First-principles data

With LC-ωPBE-D3(BJ)/SMD//B3LYP-D4, we obtain for the aqueous cleavage of the Si-O bond of Si(SiH3)3-OH (a cluster model of silicon) by acid hydrolysis with H3O⁺ (3 further explicit waters, etchant at 1 mol/L, associative path) (remark: this method missed its lab check; no saddle was found, so a constrained structure stands in for it; probably too high, as the hydronium must stay beside the bond) a Gibbs energy of the second transition state relative to the separated reactants (Si-O breaks, 25 °C) of 74.2 kJ/mol.
With PBE0-D3(BJ)/SMD//B3LYP-D4, we obtain for aqueous-phase Hf–O bond breaking by H3PO4 in the Hf(OH)3-OTi(OH)3 cluster modelling doped or mixed-composition HfO2 (3 further explicit waters, etchant at 1 mol/L, a path on which the metal first binds the new group) (remark: this method missed its lab check; includes the metal's uptake of water; the metal may hold too few waters; forms with a further bridge, which can be much lower, were left out) a Gibbs energy of the second transition state relative to the separated reactants (H transfer, 25 °C) of -56.4 kJ/mol, a Gibbs energy of the second intermediate relative to the separated reactants (with the bond whole and a new group other than water on the metal, 25 °C) of -82.1 kJ/mol and a Gibbs energy of the third transition state relative to the separated reactants (Hf-O breaks, 25 °C) of -21.1 kJ/mol.
Calculations on the Si–Br bond-breaking reaction of Si(SiH3)3–Br, a cluster model for Si following halogen-based etching, with HF2⁻(aq) (1 further explicit water, etchant at 1 mol/L, associative path) with r2SCAN-D4/SMD//B3LYP-D4 (remark: this method missed its lab check; no saddle was found, so a constrained structure stands in for it; with so few waters the separated reactants lie too high, so the etchant seems too reactive) yield a Gibbs energy of the second transition state relative to the separated reactants (Si-Br breaks, 25 °C) of -3.4 kJ/mol.
Calculations on the aqueous-phase HF attack that cleaves the Hf–O bond of the Hf-silicate model cluster HfF3-OSi(OH)3 (3 further explicit waters, etchant at 1 mol/L, a path on which the metal first binds the new group) with LC-ωPBE-D3(BJ)/SMD//B3LYP-D4 (remark: this method missed its lab check; in ωB97M-V/SMD it lies below a neighboring minimum, so is no barrier from that side; includes the metal's uptake of water; the metal may hold too few waters; forms with a further bridge, which can be much lower, were left out) yield a Gibbs energy of the second transition state relative to the separated reactants (H transfer, 25 °C) of -84.6 kJ/mol.